Computed values

| crystal | symmetry | theory | c66 [GPa] | experiment |
|---|---|---|---|---|
| CaPtO₃ | Cmcm | r²SCAN | 92.8 | - |
| cubic Laves phase ZrFe₂ | - | r²SCAN | 95.9 | - |
| scheelite-type calcium molybdate | - | r²SCAN | 45.7 | C66 = 45 GPa (tetragonal 4/m, single crystal) |
| hcp scandium | - | r²SCAN | 32.9 | C66 = 29.8 GPa (hcp, 300 K) |
| strontium germanate (SrGeO₃) | Pm3̄m | r²SCAN | 159 | - |
| C16 Zr₂Ni | I4/mcm | r²SCAN | 4.4 | C66 = 9.66 GPa (single crystal, 293 K) |
| ZB indium arsenide | - | r²SCAN | 38.2 | - |
| Bi₁₂GeO₂₀ | I23 | r²SCAN | 25.3 | - |
| diamond-cubic germanium | - | r²SCAN | 67.6 | - |